Computed values

Crystal	Symmetry	System	Functional	Remark	Result
titanium(III) nitride	Fm3̄m	migration of the iodine interstitial, at rest I takes a site of N and pushes that atom out, under 1 bar each of HI and H2, as if the solution stayed dilute and no compound formed	r²SCAN + harmonic transition-state theory	not checked against measurements; the small cell strains the interstitial, raising its energy; the small cell strains the saddle, raising its energy; a lower path may have been missed	log10 of the permeability in atoms/(m s) (100 °C) -238.9; log10 of the permeability in atoms/(m s) (400 °C) -124.8; log10 of the permeability in atoms/(m s) (800 °C) -71.9
amorphous Al₂O₃ with 7.2×10¹⁴ OH/cm²	-	tetrakis(dimethylamido)hafnium adsorbed on a full inhibitor layer of acetylacetone (enol) (bound by Hacac + OH* → C5H7O2* + H2O; 3.6 per nm²), lateral cell area: 1.11 nm²	HSE06-D3(BJ)//r²SCAN+rVV10	not checked against measurements; includes a rearrangement of the surface; one patch of a glass that a learned potential made; the slab has a lower form	molecular adsorption energy (negative if bound) -0.74 eV
La interstitial in amorphous SiOCN with an H content of 11%	-	q = 0, average of the lowest-energy sites of the cells	HSE06 on r²SCAN geometries	not checked against measurements; the glass is a bond-switching model; charge or spin leaves the guest in some cells	solution energy (against a free La atom) -5.13 eV
aqueous [Cu(C7H4O3)(H2O)4]	-	octahedral, doublet, ligand bound by 1 carboxyl O and 1 phenolic O; ligand, in any protonation state: salicylate	B3LYP-D4/C-PCM with no outer waters	-	bond length from Cu to the ligand's phenolic O 1.899 Å; bond length from Cu to the ligand's carboxyl O 1.926 Å; shortest bond length from Cu to water 2.068 Å; longest bond length from Cu to water 2.481 Å
interstitial O in a non-crystalline In-Ga-Zn mixed oxide (In:Ga:Zn = 2:1:1 by moles of metal)	-	peroxide site, bond lengths at q = 0: O(1)–Ga 2.05 Å, O(1)–In 2.49 and 2.60 Å, O(2)–In 2.15 and 2.21 Å	HSE06 (relaxed in HSE06)	a learned potential made the glass; not checked against measurements, and a related check on crystals missed; one site in one model; includes a lasting rearrangement of the glass	effective correlation energy U -1.45 eV
amorphous phase of InGaZnO₄ (3 K/ps quench)	-	Ga atom (bonded to 4 O; 3.43 Å from the defect) at an O vacancy holding one H (charge +1; as H on metal; the missing O was bonded to 2 In and 1 Ga; nearest metals Ga at 1.8 Å, In at 2.0 Å, In at 2.4 Å, Zn at 3.2 Å and Zn at 3.3 Å)	LAK on r²SCAN geometries	such values missed their lab check; a learned potential made the glass; the sign means little, as η is near 1	quadrupole coupling C_Q of ⁷¹Ga 16.7 MHz
non-crystalline SiBCN with 8 atom % H (represented by Si₂₈B₂₄N₅₄C₈H₁₀)	-	reaction B-C + H2O → B-OH + H-C of one molecule with one B-C bond, for cleavage of one typical B–C bond of length 1.6 Å, B center bound to 2 N and 1 C, departing C bound to 4 B, angles at C of 108°, 118° and 119° to the bond	transition-state theory on r²SCAN+rVV10	not checked against measurements; the glass is a bond-switching model; this glass's gap and easiest reactions may be those of defects; no tunnelling or back reaction	log10 of the rate constant in s⁻¹ (once the molecule is beside the bond, 400 °C) 0.8; log10 of the rate per bond in s⁻¹ (in equilibrium with the gas at 1 bar, 400 °C) -3.3; log10 of the rate constant in s⁻¹ (once the molecule is beside the bond, 900 °C) 5.8; log10 of the rate per bond in s⁻¹ (in equilibrium with the gas at 1 bar, 900 °C) 0.3
gaseous ZnCl	-	name: zinc monochloride	ωB97M-V without VV10//ωB97X-D3(BJ)	not checked against measurements	mean static electronic polarizability 7.11 Å³
platinum dialuminide	Fm3̄m	aluminum vacancy	RPBE	the same calculation in r2SCAN missed its lab check on diffusion in compounds	effective formation energy (stoichiometric crystal at 300 °C) 1.79 eV
reaction In(NCO)₂(g) + e⁻ → In(NCO)⁺(g) + NCO⁻(g) + e⁻	-	-	CCSD(T)//ωB97X-D3(BJ)	not checked against measurements	thermochemical threshold energy at 0 K 7.45 eV
first transition state in the aqueous cleavage of the Si-O bond of Si(OH)2-O in the ring Si(OH)2O(SiH2O)3 (a cluster model of SiO2) by HF2⁻	-	3 further explicit waters, etchant at 1 mol/L, associative path; at this point: Si-F forms	B3LYP-D4/C-PCM	-	Si-O distance (bond to the leaving group) 1.642 Å; magnitude of the imaginary frequency 141 cm-1; Si-F distance (forming bond) 2.232 Å; angle between the forming bond and the bond to the leaving group 80 degrees
bare W(110) versus amorphous Si₃N₄ with 4.3 NH₂ and 4.3 NH per nm²	-	initial uptake of tetrakis(dimethylamido)hafnium after the inhibitor butanal (100 Pa; a full layer wherever it stays), precursor gas at 10 Pa	transition-state theory on optB88-vdW//r²SCAN+rVV10 (no better than guessing on published processes)	r2SCAN+rVV10 missed its lab check on sticking probabilities; first steps on ideal surfaces, not a film's selectivity; one patch of a glass that a learned potential made; the slab has a lower form; this approach missed its lab check on selectivity; uptake on W(110) may be too high	log10 of the uptake rate on W(110) over that on Si3N4 (150 °C) -15.8; log10 of the uptake rate on W(110) over that on Si3N4 (250 °C) -13.1; log10 of the uptake rate on W(110) over that on Si3N4 (350 °C) -11.0
gas-phase reaction S(OtBu)2 → S(OH)(OtBu) + Me2C=CH2	-	-	r²SCAN-D4//PBE0-D3(BJ)	not checked against measurements	activation enthalpy at 298 K (one step) 172.2 kJ/mol
COH* → OH* + C* on Cu(111)	-	-	RPBE//rev-vdW-DF2	-	activation barrier from the adsorbed reactant 2.30 eV
single Cu adatom on a single pseudomorphic layer of Ru on Ir(111)	-	-	transition-state theory on r²SCAN+rVV10	not checked against measurements; the program warned about an electronic state; the added element's arrangement is assumed; only a scale, as the barrier is under 3 kT	rate per path of hopping in the easiest direction (400 °C) 1.9e+11 s⁻¹
bare CoSi2(111), ending in a Si-Co-Si trilayer	-	C atom (bonded to 3 H and C; one of 3 alike) of intact adsorbed tBuNH2, coverage 0.91 per nm²	PBEsol ΔSCF on r²SCAN+rVV10 geometries	not checked against measurements; the hole is probably overscreened in this small cell	core-level C 1s binding-energy shift (relative to C bonded to 3 H and C in gaseous tBuNH2, after adding the adsorbate-free surface's work function) -0.20 eV
barium-doped tetragonal HfO₂ (space group P42/nmc) with Ba on 6.25% of its cation sites and compensating vacancies on 3.12% of its O sites	-	in-plane lattice fixed to the polar phase's (001) plane at 0% biaxial strain, most stable orientation of this phase, one Hf₃₀Ba₂O₆₂ special quasirandom structure	r²SCAN	the same calculation in r2SCAN+rVV10 missed its lab check; the tetragonal cell is distorted, and is tetragonal only on average	mean static permittivity (at fixed strain) 26.5; static permittivity normal to the film (at fixed strain, with its fourfold axis in the film's plane) 30.4; lowest principal static permittivity (at fixed strain) 21.7; middle principal static permittivity (at fixed strain) 27.3; highest principal static permittivity (at fixed strain) 30.4
gas-phase dissociative ionization e⁻ + InMe2(nPr) → InMe2 + nPr⁺ (rearranged) + 2 e⁻	-	-	PBE0-D3(BJ)//ωB97X-D3(BJ)	not checked against measurements	thermochemical threshold energy at 0 K 9.60 eV
diamond cubic elemental silicon	Fd3̄m	aluminum–gold complex (Al_{Si}–Au_{Si}), spin-polarized, total moment 1 μB at charge state +1 and 2 μB at charge state 0	r²SCAN	the spin is unsure; the carrier changes its orbital on the way; depends on the cell's size; from an extrapolated curve; such barriers missed their lab check, and real ones can be far lower	classical capture barrier from the configuration-coordinate curves (electron capture at charge +1) 2.04 eV; classical capture barrier from the configuration-coordinate curves (hole capture at charge 0) 0.02 eV
freestanding polar orthorhombic (Pmn2_1) HfO₂ (010) slab with 8 cation layers	-	indices in the a, b, c = 3.4, 5.1, 3.8 Å setting, adsorbate-free	one-shot HSE06 on r²SCAN+rVV10 orbitals and geometries	not checked against measurements	energy of the crystal that it was cut from relative to the bulk monoclinic (P21/c) phase 136.2 meV per cation
rock-salt tantalum(III) nitride	-	cell and coordinates from the r²SCAN meta-GGA	HSE	the lattice has imaginary phonons at 295 K in one or more functionals	product ρλ of resistivity and mean free path (constant mean free path) 4.62 ×10⁻¹⁶ Ω m²
O₂_i molecule in a-In-Ga-Zn-O at an In:Ga:Zn atomic ratio of 2:1:2	-	charge 0, as a triplet O2 molecule, with O bonded to Zn at 2.45 Å, and O bonded to no metal	r²SCAN	a learned potential made the glass	O-O bond length 1.215 Å; highest harmonic wavenumber of the defect's atoms, with the host held 1489 cm-1; mean Bader charge of that O -0.08 e
two-atom system of uncharged B and Te in free space	-	most stable electronic state found	scalar-relativistic r²SCAN	-	energy of the next electron configuration found above the lowest (0.15 Å apart) 0.13 eV; energy of the next electron configuration found above the lowest (0.4 Å apart) 0.78 eV; energy of the next electron configuration found above the lowest (0.7 Å apart) 0.28 eV; energy of the next electron configuration found above the lowest (0.8 Å apart) 0.27 eV; energy of the next electron configuration found above the lowest (0.9 Å apart) 0.65 eV
a (111) superlattice of perovskite SrTiO3 and SrSnO3	-	1 and 1 cation planes in turn, stress-free, space group P21/c, pseudocubic axes a ≤ b ≤ c	r²SCAN+rVV10	this method missed its lab check; omits the quantum motion that keeps real SrTiO3 non-polar	soft-mode frequency along a 150 cm-1; soft-mode frequency along b 142 cm-1; soft-mode frequency along c 142 cm-1; soft-mode share of the ionic permittivity along a 0.26; soft-mode share of the ionic permittivity along b 0.19; soft-mode share of the ionic permittivity along c 0.19
hexagonal lanthanum sesquioxide	P3̄m1	nitrogen–hydrogen complex (N_{O}–Hᵢ), charge 0, at a 6-fold site of O, C3v symmetry	RPBE at r²SCAN's lattice	-	distance H···O (to the nearest acceptor that the defect's H faces) 2.549 Å; bond length N-H (at the defect) 1.029 Å
clean (110)-oriented NiAl surface	-	surface Al atom (bonded to 6 Ni and 3 Al, and to N of the adsorbate; 0.2 Å above the adsorbate-free surface's top heavy atom) beside intact adsorbed SiH3(NEt2), at a coverage of 1.08/nm²	r²SCAN ΔSCF on r²SCAN+rVV10 geometries	its lab check passed, but had no case like this; its calibration, in a metal, may not carry over	core-level Al 2p3/2 binding energy (from the Fermi level, calibrated to one measured line) 72.87 eV
amorphous Si₃N₄ surface terminated with 4.3 NH₂ and 4.3 NH per nm²	-	etch step (*N)3Si(NH2) + H2O(g) → (*N)3Si(OH) + NH3(g) (H2O replacing NH2), reaction site: Si, initial bonds to N: 1.72, 1.75, 1.77 and 1.77 Å, bond broken: 1.72 Å, cell area: 1.16 nm²	r²SCAN+rVV10	one patch of a glass that a learned potential made; one site of one small amorphous model; the surface is metastable, as it has a lower form	highest occupied level of the slab (before the step, relative to vacuum) -4.52 eV; lowest unoccupied level of the slab (before the step, relative to vacuum) -0.78 eV
Al solute at the Σ9(221)[11̄0] STGB in bcc Mo	-	X_Mo substitutional at the GB, distance to GB plane 2.7 Å, one X atom per 0.89 nm²	r²SCAN	this method missed its lab check	segregation energy from a substitutional site in bulk Mo (negative if bound) -0.17 eV
gaseous GeFCl3	-	-	PBE0-D3(BJ)	-	Ge-F distance (centre to ligand) 1.706 Å; Ge-Cl distance (centre to ligand) 2.103 Å; intrinsic atomic orbital charge on the central Ge 1.28 e; Bader charge on the central Ge 2.17 e
Ga1 Li2 Pd1	F4̄3m	cell and coordinates from the r²SCAN meta-GGA	r²SCAN + spin-orbit coupling	-	ballistic conductance per area (across the (001) plane) 0.931 ×10¹⁵ S/m²; ballistic conductance per area (across the (110) plane) 0.884 ×10¹⁵ S/m²; ballistic conductance per area (across the (111) plane) 0.902 ×10¹⁵ S/m²
Zr-doped wurtzite Al₀.₇₅Sc₀.₂₅N with Zr on 6.25% of cation sites and charge-compensating vacancies on 2.08% of cation sites	-	(0001) film, biaxial strain ε = -1%, one quasi-random cation arrangement in an Al₃₂Sc₁₂Zr₃N₄₈ cell	r²SCAN+rVV10	this method missed its lab check	optical permittivity perpendicular to c 5.03; optical permittivity along c 5.30
Hf₀.₅Zr₀.₅O₂:Si (Pca2₁, Si on 6.25% of cation sites)	-	Hf₁₅Zr₁₅Si₂O₆₄ SQS (one configuration), (111) film strained biaxially by -2%, collective polarization reversal, o-t-o path	r²SCAN	not checked against measurements; the tetragonal structure is distorted	switching barrier 8.3 meV per formula unit; energy of the reversed state relative to the start, with the dopants left in place 5.0 meV per formula unit; spontaneous polarization (half the charge switched along c) 37.4 μC/cm²